gas-phase ligand exchange Co(Me-amd)2 + Zn(C2H5)2 → Co(Me-amd)(C2H5) + Zn(Me-amd)(C2H5), Me-amd: N,N'-dimethylacetamidinate / ωB97X-D3(BJ) (remark: a ground state's spin is unsure) / length of the new cobalt–carbon bond in the first reaction product: 1.98 angstrom / Mayer's bond order for the new cobalt-carbon bond in the first-listed product: 0.99 / q_Co (Hirshfeld, product 1): 0.41 e
activated complex through which Co(CH2CHCH2)(CO)3 and BCl3 exchange ligands in the gas phase to form CoCl(CO)3 and BCl2CH2CHCH2, singlet path, step 1 of 2 / ωB97X-D3(BJ) / Co-C internuclear distance for the bond broken in going from reactants to products: 2.10 angstrom / MBO(Co–C) for the bond broken during the reaction: 1.16 / B-Cl internuclear distance for the bond broken in going from reactants to products: 1.91 angstrom / MBO(B–Cl) for the bond broken during the reaction: 0.95 / Co–Cl distance (bond formed in the reaction): 3.18 angstrom / Mayer bond order of the Co–Cl bond formed in the reaction: 0.17